Computed values

Formula, Symmetry, System, Theory, Remark, Result
Al3B5N8, "Cm, No. 8", "under uniaxial strain of +2% in the [100] direction, other dimensions fixed", DFT-PBEsol, -, total energy per atom referenced to zero strain 5.074 meV atom⁻¹; tension-positive uniaxial stress 10.69 GPa
fluorite-type TiH2, -, -1.5% biaxial strain parallel to (110), PET-OMat-S (machine-learned potential), -, total energy per atom referenced to zero strain 0.673 meV atom⁻¹; average in-plane stress (tensile positive) -1.046 GPa
indium nitride InN, -, sheared by +0.75% between the [11-20] and [0001] axes, DFT-PBEsol, -, total energy per atom referenced to zero strain 0.143 meV atom⁻¹; shearing stress 0.348 GPa
rubidium nickel telluride Rb2NiTe2, "Immm, No. 71", sheared by +1.5% between the [100] and [010] axes, PET-MAD-S 1.6 (machine-learned potential), -, total energy per atom referenced to zero strain 0.426 meV atom⁻¹; shearing stress 0.273 GPa
ordered W0.5Mo0.5N, "P3m1, No. 156", -1.5% biaxial strain parallel to (10-10), PET-OMAD-S (machine-learned potential), -, total energy per atom referenced to zero strain 8.823 meV atom⁻¹; average in-plane stress (tensile positive) -9.706 GPa
defect chalcopyrite ZnGa2Se4, -, sheared by +2.25% between the [110] and [001] axes, PET-OMat-S (machine-learned potential), -, total energy per atom referenced to zero strain 1.273 meV atom⁻¹; shearing stress 0.734 GPa
indium scandium aluminum nitride In2ScAlN4, "R3m, No. 160", +0.5% biaxial strain parallel to (0001), DFT-PBEsol, -, total energy per atom referenced to zero strain 0.717 meV atom⁻¹; average in-plane stress (tensile positive) 2.265 GPa
ordered InP0.2As0.8, "I-4m2, No. 119", +3% axial strain in the [110] direction, DFT-PBEsol, -, total energy per atom referenced to zero strain 3.773 meV atom⁻¹; tension-positive uniaxial stress 1.571 GPa
ordered Zn0.25Cd0.75Se, "I-42m, No. 121", "under uniaxial strain of -2.4% in the [110] direction, other dimensions fixed", DFT (LDA), -, total energy per atom referenced to zero strain 3.188 meV atom⁻¹; tension-positive uniaxial stress -1.910 GPa
MgCd2S3, P63mc, +2% biaxial strain in the (10-10) plane, PET-MAD-S 1.6 (machine-learned potential), -, total energy per atom referenced to zero strain 4.727 meV atom⁻¹; average in-plane stress (tensile positive) 1.566 GPa
CdZnSeTe, "Pmm2, No. 25", -2.4% biaxial strain parallel to (100), DFT-PBE, -, total energy per atom referenced to zero strain 9.101 meV atom⁻¹; average in-plane stress (tensile positive) -1.964 GPa
barium zirconium titanium oxide Ba3ZrTi2O9, "Pmm2, No. 25", -0.8% axial strain in the [010] direction, rigid-ion Morse (force field), doubtful, total energy per atom referenced to zero strain 0.597 meV atom⁻¹; tension-positive uniaxial stress -1.791 GPa